{"formula": "zinc-blende indium monophosphide", "case": "V_P–H_i pair, charge +1, spin 1/2, about Cs symmetry, nucleus: In with 3 P at 2.56 to 2.60 Å, with the most spin", "xc": "HSE06", "remark": "this charge is never the stable one; the isotropic part lacks core polarization", "A_iso(¹¹⁵In) [MHz]": 2667, "axial component of the ¹¹⁵In hyperfine tensor, (A∥ − a_iso)/2 [MHz]": 120}